Within rev-vdW-DF2, Ge₂S₃ in R3̄m, no. 166 is found to have a lowest optical phonon at the zone centre (negative if imaginary) of 60.94 cm⁻¹.
Hg₂InAlI₄ in P1, no. 1 (under biaxial strain of +2.25% in the (001) plane, other dimensions fixed) was studied in r²SCAN (remark: without LO-TO splitting), where its highest zone-center phonon equals 332 cm⁻¹.
Within GGA-PBEsol, Ga₃Sb₃Te₄Se₂ in P1̄, no. 2 is found to have a volume of 26.8 Å³ per atom.
Within GGA-PBEsol, lithia (Li₂O) in Fm3̄m, no. 225 (uniaxial strain ε = +1% along [001]) is found to have an energy relative to the unstrained cell of 0.334 meV/atom and a uniaxial stress, positive in tension of 2.038 GPa.
Rb₂PdF₂I₂ in Pmm2, no. 25 was studied in GGA-PBEsol (remark: doubtful), where its mean electronic relative permittivity equals 3.567 and its long-wavelength refractive index (mean over directions) equals 1.889.
Within rVV10, TiSeTe in P63mc is found to have a density of states within about 0.2 eV of the Fermi level of 0.471 states/eV per atom.
Within optB86b-vdW, MgY3N in Pm-3m is found to have a lowest optical phonon at the zone centre (negative if imaginary) of 115.5 cm⁻¹.
Within evGW@r2SCAN, beta-barium hexafluorozirconate is found to have a calculated band gap of 11.98 eV.
LiAgSO₄ in I4̄, no. 82 was studied in GGA-PBEsol, where its shear modulus (Hill average) equals 11.60 GPa, its Young's modulus (Hill average) equals 32.27 GPa, its elastic constant C11 equals 65.15 GPa, its elastic constant C12 equals 37.10 GPa and its elastic constant C13 equals 44.93 GPa.
Within r²SCAN, Mg₆Ga₃SiGe₂ in C2, no. 5 is found to have a longitudinal speed of sound in a polycrystal of 5.438 km/s, a transverse speed of sound in a polycrystal of 3.171 km/s and an elastic Debye temperature of 388.9 K.
Mg₂ZnCdTe₄ in Pm, no. 6 ((001) plane strained biaxially by +1.2%) was studied in SCAN, where its calculated band gap equals 1.78 eV.
Within MACE-MPA-0 (machine-learned potential), La2NCl in R-3m is found to have a formation energy of -1.69 eV per atom.
Within PET-MAD-S 1.6 (machine-learned potential), strontium disulfide (SrS₂) in I4/mcm, no. 140 is found to have a volume of 24.1 Å³ per atom.
InGa₃TiSb₅ in R3m, no. 160 (using the InGa₃AlSb₅ cell parameters) was studied in r²SCAN, where its magnetic moment equals 0.10 μB per atom.
Within r²SCAN, LaSbAs in P6̄m2, no. 187 is found to have a resistivity times mean free path, ρλ (along c) of 20.45 10⁻¹⁶ Ω m².
Within PET-OMat-S (machine-learned potential), La₄CuIn₃ in Pmm2, no. 25 (+1% [010] uniaxial strain, lateral dimensions fixed) is found to have a lowest optical phonon at the zone centre (negative if imaginary) of 22.49 cm⁻¹.